Calculated properties

1. hexagonal Mg3Sr4F14 (P-62m): r2SCAN (remark: signs depend on the cell's orientation) second-order nonlinear coefficient d11 -0.03 pm/V
2. orthorhombic calcium zinc arsenate hydroxide (P212121): r2SCAN powder d_eff 0.29 pm/V, maximum SHG coefficient d for parallel pump and harmonic polarizations 0.40 pm/V, Miller δ 0.026 pm/V
3. Sr7CaPd2O12 (R32), at 600 K: r2SCAN κ_lat 2.2 W/m·K, isotopically pure lattice thermal conductivity 2.2 W/m·K, lattice thermal conductivity at a grain size of 100 nm 1.9 W/m·K, thermal diffusivity due to phonons 0.81 mm²/s, isochoric heat capacity per unit volume 2.72 MJ/(m³ K), heat-capacity-weighted anharmonic linewidth-to-frequency ratio in percent 3.8
4. triclinic MoY2CaO6 (P1): r²SCAN+U and HSE06 (remark: signs depend on the cell's orientation) piezo coefficient d11 -1.2 pC/N, piezo coefficient d12 2.1 pC/N, piezo coefficient d13 -0.6 pC/N, piezo coefficient d14 2.3 pC/N, piezo coefficient d15 -2.8 pC/N, piezo coefficient d16 0.7 pC/N
5. trigonal W3RbCl9 (P-3): r²SCAN+U √⟨u_c²⟩ of Rb at 298 K 0.239 Å, 298 K rms displacement ⟨u_⊥c²⟩^(1/2) of rubidium atoms 0.205 Å, √⟨u_c²⟩ of W at 298 K 0.129 Å, 298 K rms displacement ⟨u_⊥c²⟩^(1/2) of tungsten atoms 0.133 Å, √⟨u_c²⟩ of Cl at 298 K 0.160 Å, 298 K rms displacement ⟨u_⊥c²⟩^(1/2) of chlorine atoms 0.164 Å
6. rhombohedral NiCuF6 (R-3): r²SCAN+U energy above the convex hull 21 meV/atom, D_calc 4.37 g/cc
7. monoclinic SrTeSe2 (Pm), hole transport: HSE06 + spin-orbit coupling peak τ-scaled power factor σS²/τ at 300 K 5.1 ×10¹⁰ W/(m K² s), peak τ-scaled power factor σS²/τ at 600 K 14 ×10¹⁰ W/(m K² s), peak τ-scaled power factor σS²/τ at 900 K 22 ×10¹⁰ W/(m K² s)
8. monoclinic NbMg2N3 (C2/c), 300 K: r2SCAN median group velocity of heat-carrying phonons along the direction of lowest thermal conductivity 2.7 km s⁻¹, median relaxation time of heat-carrying phonons along the lowest-κ direction 21 ps